Computed values

Calculations on Ga4P3SCl (Pmn21) with r²SCAN+D4 yield a m*_DOS,e of 2.76 m₀, a minimum energy separation to the next conduction band for states near the CBM of 0.00 eV, a minimum directional electron effective mass of 0.47 m₀, an electron effective mass in the heaviest direction of 21.98 m₀, a splitting between the lowest and next conduction bands at the conduction band minimum of 0.02 eV and a m*_DOS,h of 0.68 m₀.
Calculations on La3ThAs4 (Pm-3m) with PBEsol yield a resistivity of a square wire of width 8 nm at 300 K of 43.2 μΩ-cm.
Calculations on BaPdAs (P6_3/mmc, no. 194) with r2SCAN yield an atomic volume of 26.2 A^3/atom.
Calculations on LiAgRa2F6 (Fm-3m) (share: 37) with PBE0 with 37% exact exchange yield an Eg (PBE0, α = 37%) of 6.59 eV.